Simulation summary

At the RPBE//r²SCAN+rVV10 level, the reaction O-SiH2I* + H2O + H2O → O-SiH2(OH)* + HI + H2O (co-reactant's ligand exchange; following O-H* + SiH2I2 → O-SiH2I* + HI; the grafted Si is bonded to one O of the surface) on SiO2(101) surface (α-cristobalite) bearing 4.9 OH/nm² as single silanols (A = 1.63 nm² per surface cell) (remark: r2SCAN+rVV10 missed its lab check on barriers; a higher saddle may lie on the way) shows an energy barrier from a local minimum to a saddle point, largest along the path of 0.90 eV and a backward barrier, largest climb from a minimum to a saddle of 0.73 eV.
According to HSE06-D3(BJ)//r²SCAN+rVV10, the ligand transfer O* + COCl2 → O-COCl* + Cl*, which hands Cl to a top Ti atom (originally bonded to 5 O) on bare rutile TiO2(110) (1.15 nm² cell) (remark: not checked against measurements; sensitive to the slab's thickness) has an activation barrier relative to the adsorbed state of 0.65 eV, an energy of the TS referenced to the separated reactants of -0.25 eV, a reverse activation energy of 2.16 eV and an overall barrier (largest rise from any state to a later one) of 0.65 eV.
At the r²SCAN+rVV10 level, the etch step *Zn + *SH + HCl(g) + H2O(g) → *Zn-Cl + H2O(g) + H2S(g) (HCl turning SH into H2S, with H2O as the proton's relay) on cubic (zinc-blende) ZnS(110) with one H2S per top Zn, 1/3 dissociated as SH + H (surface area of 1.22 nm² per cell) (remark: not checked against measurements; the reference surface relaxed to a lower form) shows an activation barrier relative to the adsorbed state of 0.62 eV, an energy of the TS referenced to the separated reactants of -0.37 eV and a reverse barrier from an intermediate of 0.08 eV.
At the HSE06-D3(BJ)//r²SCAN+rVV10 level, the reaction O-H* + ZnEt2 → O-ZnEt* + C2H6 (first ligand exchange) on α-Al2O3(0001) bearing 5.1 terminal OH and 5.1 bridging OH per nm² (hydroxylated) (in-plane supercell area of 1.37 nm²) (remark: r2SCAN+rVV10 missed its lab check on barriers) shows an energy barrier relative to the adsorbed reactants of 0.65 eV, an E(TS) − E(separated reactants) of -0.10 eV, a reverse barrier from the adsorbed products of 2.10 eV and an overall energy barrier including desorption (largest rise from any state to a subsequent one) of 0.65 eV.
According to RPBE//r²SCAN+rVV10, the reaction GeH3Cl(g) → GeH3* + Cl* (dissociative adsorption) at the two atoms of one dimer (bare Ge and bare Ge) on otherwise hydrogen-covered germanium (001)-(2×1) surface (A = 2.56 nm² per surface cell) (remark: r2SCAN+rVV10 missed its lab check on barriers) has an activation barrier relative to the adsorbed state of 0.23 eV, an apparent barrier referenced to separated reactants of 0.39 eV, a reverse activation energy of 1.62 eV and an overall energy barrier (largest rise from any state to a later one) of 0.39 eV.
At the HSE06-D3(BJ)//r²SCAN+rVV10 level, the reaction Ga-N-H* + SiH2Cl2 → Ga-N-SiH2Cl* + HCl (next cycle's ligand exchange; following N-H* + GaMe3 → N-GaMe2* + CH4 and then N-GaMe2* + NH3 → N-GaMe(NH2)* + CH4 and then N-GaMe(NH2)* + NH3 → N-Ga(NH2)2* + CH4; the grafted Ga is bonded to one N and one NH2 of the surface) on (0001) surface of β-Si3N4 covered with NH2 (6.0 nm⁻²) and NH (6.0 nm⁻²) (in-plane supercell area of 1.50 nm²) (remark: r2SCAN+rVV10 missed its lab check on barriers; a higher saddle may lie on the way) shows an energy barrier relative to the adsorbed reactants of 1.12 eV, an E(TS) − E(separated reactants) of -0.36 eV, a reverse barrier from an intermediate of 1.10 eV and an overall energy barrier including desorption (largest rise from any state to a subsequent one) of 1.33 eV.
At the rev-vdW-DF2 on r²SCAN+rVV10 geometries level, the reaction Si-C + CH3OH → Si-OCH3 + H-C of one molecule with one Si-C bond in a-SiC:H (42 at.% H, Si40C44H60) (at the bond giving the lowest saddle point located) (remark: barely checked against measurements; the glass is a bond-switching model; probably about 0.2 eV too low, to judge by coupled cluster on molecules; the attacked bond doesn't fully break) shows an Ea (from the molecule's lowest state next to the bond) of 1.22 eV.
At the r²SCAN+rVV10 level, the etch step PF3(g) → F (on 1 Si) + PF2 (on 1 Si), with the surface's Si-Si and Si-Si parted, and Si-Si formed (PF3 breaking its P-F bond) on bare Si(111), with adatoms and rest atoms (2×2) (1.54 nm² cell) (remark: not checked against measurements; a lower path may exist) shows an activation barrier relative to the adsorbed state of 0.94 eV, an energy of the TS referenced to the separated reactants of 0.60 eV, a reverse activation energy of 2.42 eV and an overall barrier (largest rise from any state to a later one) of 0.94 eV.
At the RPBE//r²SCAN+rVV10 level, the ligand transfer O* + SOF2 → O-SOF* + F*, which hands F to a top Mo atom (originally bonded to 6 O) on α-MoO3 (010), clean surface (surface area of 1.29 nm² per cell) (remark: not checked against measurements; the slab may be too thin) shows an activation barrier relative to the adsorbed state of 1.86 eV, an energy of the TS referenced to the separated reactants of 2.16 eV, a reverse activation energy of 0.84 eV and an overall barrier (largest rise from any state to a later one) of 2.16 eV.
According to HSE06-D3(BJ)//r²SCAN+rVV10, the etch step F2(g) → F (on a further Ge and a further Ge) + F (on the site's neighbour Ge), with the surface's Ge-Ge parted (the first reaction of F2 near the Si-Ge back bond of (*Ge)(*GeF)(*Si)SiF) on Si0.5Ge0.5(100)-(2×1):F (one F per dimer atom) (near the site: one Ge that starts bonded to Si at 2.39, Ge at 2.44, Ge at 2.44 and Ge at 2.45 Å, 1.22 nm² cell) (remark: r2SCAN+rVV10 missed its lab check on barriers; another bond may react more easily; one random arrangement of the alloy) has an activation barrier relative to the adsorbed reactants of 0.12 eV, a ΔE‡ measured from the separated reactants of 0.06 eV, a reverse activation energy of 4.43 eV and an overall energy barrier (largest rise from any state to a later one) of 0.12 eV.
At the r²SCAN on r²SCAN+rVV10 geometries level, the reaction Ge-Se + CH3OH → Ge-OCH3 + H-Se of one molecule with one Ge-Se bond in GeSe with an amorphous structure (at the bond giving the lowest saddle point located) (remark: barely checked against measurements; a learned potential made the glass; probably about 0.2 eV too low, to judge by coupled cluster on molecules; a higher saddle may lie on the way) shows an Ea (from the molecule's lowest state next to the bond) of 1.29 eV.
According to r²SCAN+rVV10, the reaction Al-O + H2S → Al-SH + H-O of one molecule with one Al-O bond in LaAlO3 with an amorphous structure (for one 1.73 Å Al–O bond chosen for a low-energy transition state, attacked Al bonded to 4 O, leaving O bonded to 2 Al and 1 La at 114° and 138° to that bond) (remark: barely checked against measurements; a learned potential made the glass; other bonds change too; probably about 0.2 eV too low, to judge by coupled cluster on molecules; the search is unsure in glasses with a metal; the attacked bond doesn't fully break) has an Ea (from the molecule's lowest state next to the bond) of 0.05 eV.